crystal & case & method & remark & E_ads of both molecules together before reaction (negative if bound) [eV] \\
\hline
amorphous SiO2 (4.1 OH/nm²) & etch step (*O)3Si(OH) + HF(g) + NH3(g) → (*O)2SiF(OH) + *OH + NH3(g) (HF breaking the Si-O back bond, with NH3 as the proton's relay), site with one Si atom initially bonded to four O atoms (1.60, 1.63, 1.64, 1.64 Å), 1.45 nm² surface cell & ωB97M-V//r2SCAN+rVV10 & not checked against measurements; a proton is already shared or passed in the adsorbed state; one patch of a glass that a learned potential made; one site of one small amorphous model; the surface is metastable, as it has a lower form & -1.63 \\